DFT results

| Crystal | Theory | Remark | Energy cost of forming the defect [eV] |
|---|---|---|---|
| fourfold-coordinated vacancy adjacent to Sr in HfO2 at Δμ(O) = −3 eV | r²SCAN (Freysoldt) | Fermi level 2 eV below the conduction edge | 3.61 |